Calculated properties

1. monoclinic ZrNbSn2Te2Se6 (#6): rev-vdW-DF2 E_form -0.59 eV per atom
2. orthorhombic AgCdHgAlS4 (#40): r²SCAN+D3(BJ) (remark: doubtful: it includes the strain energy of another functional's geometry) E_form -0.67 eV per atom
3. orthorhombic germanium monoselenide (#44): LDA (remark: doubtful: it includes the strain energy of another functional's geometry) E_form -0.13 eV per atom [expt.: GeSe (Pnma): formation enthalpy = -50.3 kJ/mol (298.15 K)]
4. orthorhombic MoReS3Te (#31): r²SCAN+D3(BJ)-ATM E_form -0.56 eV per atom
5. tetragonal ZrAl2Si (#139): HSE (remark: doubtful: it includes the strain energy of another functional's geometry) E_form -0.51 eV per atom
6. tetragonal LaRhPtAl2 (#129): vdW-DF3-opt1 (remark: doubtful: it includes the strain energy of another functional's geometry) E_form -1.05 eV per atom
7. monoclinic Ti8V4Pd3Au (#8): GGA-PBEsol E_form -0.32 eV per atom
8. tetragonal Mg5Zn4 (#139): HSE (remark: doubtful: it includes the strain energy of another functional's geometry) E_form 0.01 eV per atom
9. tetragonal NbAl2W12 (#87): HSE E_form 0.01 eV per atom
10. tetragonal Hf2MoPd (#123): PET-OMat-S (machine-learned potential) E_form -0.45 eV per atom
11. tetragonal Sc4ZrRh5 (#123): r²SCAN E_form -1.03 eV per atom
12. Rh2Zn4GeSi (P-6m2): PET-OMat-S (machine-learned potential) E_form -0.35 eV per atom